Q: What does PBEsol give for a neutral hafnium vacancy in hafnium cobalt silicide Hf2Co3Si4 (P21/c) (cell size N_atoms = 36)?
A: The average outward breathing displacement of the defect's nearest neighbours is -0.020 Å and the max. displacement of host atoms is 0.231 Å.

Task: estimate the r2SCAN result for a neutral aluminum vacancy (next to 9 Al, 2 La and 1 Rh) in intermetallic LaRhAl11 (P-1) (cell size N_atoms = 26).
Answer: average outward breathing displacement of the defect's nearest neighbours -0.034 Å and max. displacement of host atoms 0.199 Å

Task: estimate the r2SCAN result for a neutral titanium vacancy (next to 8 Ti and 6 W) in intermetallic TiW (Pmmn) (cell size N_atoms = 32).
Answer: average outward breathing displacement of the defect's nearest neighbours -0.111 Å and max. displacement of host atoms 0.778 Å

Q: What does r2SCAN give for a neutral zinc vacancy in cesium potassium zinc arsenide CsKZn2As2 (P-3m1) (cell size N_atoms = 24)?
A: The average outward breathing displacement of the defect's nearest neighbours is 0.040 Å and the max. displacement of host atoms is 0.105 Å.